Within r²SCAN, Sr2LaSbO6 (R-3) is found to have a strongest infrared line of 350 cm-1, a strongest infrared line's intensity of 2178 km/mol, a total infrared intensity of 8012 km/mol and a highest polar longitudinal frequency of 688 cm-1. cadmium bromide (R3̄m, rhombohedral) was studied in r2SCAN+rVV10 and r2SCAN, where its strongest infrared line equals 113 cm-1, its strongest infrared line's intensity equals 214 km/mol, its total infrared intensity equals 258 km/mol and its highest polar longitudinal frequency equals 185 cm-1.